Simulation summary

We ran r2SCAN meta-GGA on Si$_{3}$H$_{4}$ in I-4m2 (no spin) and found that its crystallographic density D$_{x}$ is 1.30 g/cc and its atomisation energy per atom is 3.23 eV atom⁻¹.
When Y$_{2}$Si$_{7}$O$_{2}$ in R-3m is calculated with DFT (PBEsol), the crystallographic density D$_{x}$ is 3.37 g/cc and the decomposition energy (negative if stable) is 46 meV per atom.
We ran DFT (PBEsol) on ScGeSe in P4/nmm and found that its crystallographic density D$_{x}$ is 5.76 g/cc, its decomposition energy (negative if stable) is 58 meV per atom and its total density of states (TDOS) at E$_{F}$ is 0.44 per eV per atom.
When Na12Sr2Ca(CN2)9 in P-3m1 is calculated with r2SCAN meta-GGA, the crystallographic density D$_{x}$ is 2.39 g/cc, the decomposition energy (negative if stable) is 16 meV per atom and the atomisation energy per atom is 4.82 eV atom⁻¹.
We ran r2SCAN+D4 on CuGaAlF7 in Imma and found that its crystallographic density D$_{x}$ is 3.95 g/cc and its decomposition energy (negative if stable) is 112 meV per atom.
When Ba$_{4}$IrO$_{6}$ in R-3c is calculated with r2SCAN meta-GGA, the crystallographic density D$_{x}$ is 7.25 g/cc, the decomposition energy (negative if stable) is -9 meV per atom and the atomisation energy per atom is 5.32 eV atom⁻¹.
We ran r2SCAN+U on NaFe$_{2}$V$_{3}$O$_{8}$ in P4$_{3}$2$_{1}$2 and found that its crystallographic density D$_{x}$ is 4.58 g/cc and its decomposition energy (negative if stable) is 22 meV per atom.
We ran r2SCAN+U on Cs2MnO3 in Cmcm and found that its crystallographic density D$_{x}$ is 4.53 g/cc.
When YBiFe$_{6}$(BO$_{3}$)$_{8}$ in P2 is calculated with r2SCAN+U, the crystallographic density D$_{x}$ is 4.55 g/cc and the decomposition energy (negative if stable) is 15 meV per atom.
We ran r2SCAN+U on Mn3PtO6 in Cmmm and found that its crystallographic density D$_{x}$ is 7.16 g/cc, its decomposition energy (negative if stable) is 33 meV per atom and its total density of states (TDOS) at E$_{F}$ is 0.21 per eV per atom.
We ran r2SCAN+rVV10 on AsTe$_{3}$ in R-3m and found that its crystallographic density D$_{x}$ is 6.69 g/cc, its decomposition energy (negative if stable) is 100 meV per atom, its atomisation energy per atom is 2.55 eV atom⁻¹ and its total density of states (TDOS) at E$_{F}$ is 0.52 per eV per atom.
Experiment gives Zn2Ge3O8 (P4332) a density of 5.72 g/cm³ (ordered spinel, X-ray density). When Zn$_{2}$Ge$_{3}$O$_{8}$ in P4$_{3}$32 is calculated with r2SCAN meta-GGA, the crystallographic density D$_{x}$ is 5.71 g/cc, the decomposition energy (negative if stable) is 5 meV per atom and the atomisation energy per atom is 4.65 eV atom⁻¹.
We ran r2SCAN meta-GGA on Li8Hg2Sn in R-3m and found that its crystallographic density D$_{x}$ is 4.93 g/cc, its decomposition energy (negative if stable) is 11 meV per atom, its atomisation energy per atom is 1.87 eV atom⁻¹ and its total density of states (TDOS) at E$_{F}$ is 0.36 per eV per atom.
We ran r2SCAN meta-GGA on Na$_{4}$Ga$_{3}$Ti$_{3}$O$_{12}$I in P-43n and found that its crystallographic density D$_{x}$ is 3.01 g/cc and its atomisation energy per atom is 5.20 eV atom⁻¹.
Experimentally, Sm2Zr2O7 (Fd-3m) has a density of 6490 kg/m³. When Sm2Zr2O7 in Fd-3m is calculated with r2SCAN meta-GGA, the crystallographic density D$_{x}$ is 6.60 g/cc and the decomposition energy (negative if stable) is 0 meV per atom.
When ThZrTe6 in Pm is calculated with r2SCAN+D4, the crystallographic density D$_{x}$ is 6.78 g/cc and the decomposition energy (negative if stable) is 38 meV per atom.